With ωB97M-V/C-PCM//B3LYP-D4, we obtain for In–N bond cleavage in InCl₂(H₂O)-NH₂ (a cluster model of InN) by H₃PO₄ in aqueous solution (1 M etchant, 3 more waters treated explicitly, bond from the metal to the incoming group forms first) (remark: this method missed its lab check; the metal has fewer neighbors than in many solids, so may react far more easily than its film; the metal may hold too few waters; ωB97M-V's barriers on metals are below measured ones) an activation free energy at 25 °C (largest rise from the reactants or any earlier minimum) of 69.2 kJ/mol and a log10 of the Eyring rate constant per bond (s⁻¹) at 25 °C and 1 M etchant of 0.7.
Calculations on the aqueous oxidation of the Si-Si bond of SiH3-SiH3 (a cluster model of silicon) by H2SO5 (3 further explicit waters, etchant at 1 mol/L, its parts already together, one-step oxidation) with ωB97M-V/C-PCM//B3LYP-D4 (remark: this method missed its lab check) yield an activation free energy at 25 °C (largest rise from the reactants or any earlier minimum) of 141.0 kJ/mol and a log10 of the reaction rate per bond in 1/s from the Eyring equation at 25 °C with the preassociated etchant complex at 1 M of -11.9.
With LC-ωPBE-D3(BJ)/SMD//B3LYP-D4, we obtain for the aqueous cleavage of the Si-O bond of Si(OH)2F-OSiH3 (a cluster model of SiO2) by water (helped by H2PO4⁻) (3 further explicit waters, etchant at 1 mol/L, associative path) (remark: this method missed its lab check) an activation free energy at 25 °C (largest rise from the reactants or any earlier minimum) of 53.3 kJ/mol and a log10 of the Eyring rate constant per bond (s⁻¹) at 25 °C and 1 M etchant of 3.5.
Calculations on the aqueous oxidation of the Si-Si bond of Si(OSiH3)(SiH3)2-SiH3 (a cluster model of silicon under its native oxide) by HO2⁻ (pathway other than the lowest located, oxidation via two or more elementary steps, 3 additional waters treated explicitly, 1 molar etchant) with ωB97M-V/SMD//B3LYP-D4 (remark: this method missed its lab check) yield an activation free energy at 25 °C (largest rise from the reactants or any earlier minimum) of 29.4 kJ/mol.
Calculations on Si-C bond breaking by aqueous F⁻ etchant on SiC or SiCO (both represented by the Si(OH)₃-CH(SiH₃)₂ cluster) (plus 3 explicit H2O, etchant conc. 1 M, proceeding associatively) with ωB97M-V/SMD//B3LYP-D4 (remark: this method missed its lab check) yield an activation free energy at 25 °C (largest rise from the reactants or any earlier minimum) of 107.0 kJ/mol, a log10 of the Eyring rate constant per bond (s⁻¹) at 25 °C and 1 M etchant of -5.9 and a log_10 of the per-bond second-order Eyring rate constant (M⁻¹ s⁻¹) at 25 °C in the dilute limit of -5.9.
With ωB97M-V/SMD//B3LYP-D4, we obtain for the aqueous cleavage of the Si-N bond of Si(NH2)3-NH2 (a cluster model of silicon nitride) by acetic acid (3 further explicit waters, etchant at 1 mol/L, associative path) (remark: this method missed its lab check; ωB97M-V's Si-N barriers are far below those from measured etch rates) an activation free energy at 25 °C (largest rise from the reactants or any earlier minimum) of 22.7 kJ/mol, a log10 of the Eyring rate constant per bond (s⁻¹) at 25 °C and 1 M etchant of 8.8 and a log_10 of the per-bond second-order Eyring rate constant (M⁻¹ s⁻¹) at 25 °C in the dilute limit of 8.8.
Calculations on aq. H₂O₂ oxidation of Ge(SiH₃)(OH)₂-SiH₃ (Ge-Si bond, SiGe cluster model) (1 further explicit water, etchant at 1 mol/L, multistep oxidation) with LC-ωPBE-D3(BJ)/SMD//B3LYP-D4 (remark: this method missed its lab check; ωB97M-V's barriers for Ge and SiGe are far above those from measured etch rates) yield an activation free energy at 25 °C (largest rise from the reactants or any earlier minimum) of 120.5 kJ/mol and a log10 of the Eyring rate constant per bond (s⁻¹) at 25 °C and 1 M etchant of -8.3.
Calculations on Si(CH₃)₂(OH)–CH₃ + H₃O⁺(aq) (Si–C acid hydrolysis, low-k OSG cluster model) (3 extra explicit H2O, [etchant] = 1 M, dissociative mechanism) with ωB97M-V/SMD//B3LYP-D4 (remark: this method missed its lab check; probably too high, as the hydronium must stay beside the bond) yield an activation free energy at 25 °C (largest rise from the reactants or any earlier minimum) of 159.4 kJ/mol, a log10 of the Eyring rate constant per bond (s⁻¹) at 25 °C and 1 M etchant of -15.1 and a log_10 of the per-bond second-order Eyring rate constant (M⁻¹ s⁻¹) at 25 °C in the dilute limit of -15.1.
With ωB97M-V/C-PCM//B3LYP-D4, we obtain for the reaction of HF(aq) with the low-k SiOCH model cluster Si(CH₃)(OH)₂-OSiH₃ that cleaves the Si–O bond (plus 3 explicit H2O, etchant conc. 1 M, proceeding associatively) (remark: this method missed its lab check) an activation free energy at 25 °C (largest rise from the reactants or any earlier minimum) of 76.5 kJ/mol and a log10 of the Eyring rate constant per bond (s⁻¹) at 25 °C and 1 M etchant of -0.6.
With LC-ωPBE-D3(BJ)/SMD//B3LYP-D4, we obtain for Si–N bond cleavage in the silicon nitride cluster model Si(NHSiH₃)₂(OH)-NHSiH₃ by HF with H₃PO₄ in aqueous solution (3 extra explicit H2O, [preassociated etchant] = 1 M, associative alternative to the lowest-energy path found) (remark: this method missed its lab check; ωB97M-V's Si-N barriers are far below those from measured etch rates) an activation free energy at 25 °C (largest rise from the reactants or any earlier minimum) of 46.4 kJ/mol.
Calculations on the aqueous cleavage of the Si-Si bond of Si(GeH3)(SiH3)(OH)-SiH3 (a cluster model of SiGe) by HF (3 further explicit waters, etchant at 1 mol/L, associative path) with ωB97M-V/SMD//B3LYP-D4 (remark: this method missed its lab check) yield an activation free energy at 25 °C (largest rise from the reactants or any earlier minimum) of 90.4 kJ/mol, a log10 of the Eyring rate constant per bond (s⁻¹) at 25 °C and 1 M etchant of -3.0 and a log_10 of the per-bond second-order Eyring rate constant (M⁻¹ s⁻¹) at 25 °C in the dilute limit of -3.0.
With PBE0-D3(BJ)/SMD//B3LYP-D4, we obtain for Si-H scission by F⁻(aq) (SiGe model cluster: Si(GeH₃)₃-H) (plus 3 explicit H2O, etchant conc. 1 M, proceeding associatively) (remark: this method missed its lab check) an activation free energy at 25 °C (largest rise from the reactants or any earlier minimum) of 121.2 kJ/mol and a log10 of the Eyring rate constant per bond (s⁻¹) at 25 °C and 1 M etchant of -8.4.